We ran r2SCAN on MgScZrIr (space group F-43m, no. 216) and found that its enthalpy of formation is -0.5 eV per atom.
We ran SevenNet-l3i5 (machine-learned potential) on Bi3AsSe3O4 (space group Amm2, no. 38) and found that its enthalpy of formation is -0.8 eV per atom.